r2SCAN + SOC predicts that hafnium diphosphide [Pnma] (remark: The undoped crystal's own electrons and holes change the coefficient by 10 μV/K or more up to 10²¹ per cm³ at 300 K, up to 10²¹ at 600 K and up to 10²¹ at 900 K, and the second set's often at heavier doping and lower temperature too. Those values, of which some even have their sign reversed, hang on the overlap, and on giving electrons and holes the same relaxation time. r2SCAN can close a real gap. HSE06 gives these bands no gap) has an intrinsic electrical conductivity divided by the relaxation time at 300 K of 84 ×10¹⁸ per Ω m s, an intrinsic electrical conductivity divided by the relaxation time at 600 K of 85 ×10¹⁸ per Ω m s and an intrinsic electrical conductivity divided by the relaxation time at 900 K of 87 ×10¹⁸ per Ω m s.
HSE06 + SOC gives CaBi2O5 [Cmcm] an intrinsic c-axis conductivity normalised by the relaxation time τ at 300 K of 110 ×10¹⁸ per Ω m s, an intrinsic c-axis conductivity normalised by the relaxation time τ at 600 K of 110 ×10¹⁸ per Ω m s and an intrinsic c-axis conductivity normalised by the relaxation time τ at 900 K of 100 ×10¹⁸ per Ω m s.
HSE06 + SOC gives In5As3Se3 [Pmm2] an intrinsic electrical conductivity divided by the relaxation time at 600 K of 0.0012 ×10¹⁸ per Ω m s and an intrinsic electrical conductivity divided by the relaxation time at 900 K of 0.033 ×10¹⁸ per Ω m s.
HSE06 + SOC predicts that Sn5TeSe4 [C2/m] has an intrinsic σ/τ along the most conductive axis at 300 K of 0.34 ×10¹⁸ per Ω m s, an intrinsic σ/τ along the most conductive axis at 600 K of 3.2 ×10¹⁸ per Ω m s, an intrinsic σ/τ along the most conductive axis at 900 K of 8.3 ×10¹⁸ per Ω m s, an undoped σ/τ along the second-best conducting axis at 300 K of 0.30 ×10¹⁸ per Ω m s, an undoped σ/τ along the second-best conducting axis at 600 K of 2.9 ×10¹⁸ per Ω m s and an undoped σ/τ along the second-best conducting axis at 900 K of 7.9 ×10¹⁸ per Ω m s.
r2SCAN + SOC gives AgPS [Pnma] (remark: The undoped crystal's own electrons and holes change the coefficient by 10 μV/K or more up to 10¹⁹ per cm³ at 600 K and up to 10²⁰ at 900 K, and the second set's often at heavier doping and lower temperature too. Those values, of which some even have their sign reversed, hang on the gap, and on giving electrons and holes the same relaxation time. r2SCAN usually makes a gap too narrow. HSE06 gives these bands a gap of 0.89 eV) a σa/τ (undoped, 300 K) of 0.00082 ×10¹⁸ per Ω m s, a σa/τ (undoped, 600 K) of 0.063 ×10¹⁸ per Ω m s, a σa/τ (undoped, 900 K) of 0.31 ×10¹⁸ per Ω m s, an undoped electrical conductivity over relaxation time along the b axis at 300 K of 0.011 ×10¹⁸ per Ω m s, an undoped electrical conductivity over relaxation time along the b axis at 600 K of 0.88 ×10¹⁸ per Ω m s and an undoped electrical conductivity over relaxation time along the b axis at 900 K of 4.6 ×10¹⁸ per Ω m s.
r2SCAN + SOC predicts that HgMg2Te3 [Cc] has an intrinsic σ/τ along the most conductive axis at 900 K of 0.00048 ×10¹⁸ per Ω m s, an undoped σ/τ along the second-best conducting axis at 900 K of 0.00038 ×10¹⁸ per Ω m s and an undoped electrical conductivity over relaxation time along the third principal axis at 900 K of 0.00037 ×10¹⁸ per Ω m s.
r2SCAN + SOC predicts that TaAs2 [C2/m] (remark: The undoped crystal's own electrons and holes change the coefficient by 10 μV/K or more up to 10²⁰ per cm³ at 300 K, up to 10²⁰ at 600 K and up to 10²¹ at 900 K, and the second set's often at heavier doping and lower temperature too. Those values, of which some even have their sign reversed, hang on the overlap, and on giving electrons and holes the same relaxation time. r2SCAN can close a real gap. HSE06 gives these bands no gap) has an undoped electrical conductivity over relaxation time along the third principal axis at 300 K of 16 ×10¹⁸ per Ω m s, an undoped electrical conductivity over relaxation time along the third principal axis at 600 K of 22 ×10¹⁸ per Ω m s and an undoped electrical conductivity over relaxation time along the third principal axis at 900 K of 28 ×10¹⁸ per Ω m s.
r2SCAN + SOC predicts that ThCN [C2/m] has an intrinsic σ/τ along the most conductive axis at 900 K of 0.0025 ×10¹⁸ per Ω m s, an undoped σ/τ along the second-best conducting axis at 900 K of 0.0015 ×10¹⁸ per Ω m s and an undoped electrical conductivity over relaxation time along the third principal axis at 900 K of 7.5e-05 ×10¹⁸ per Ω m s.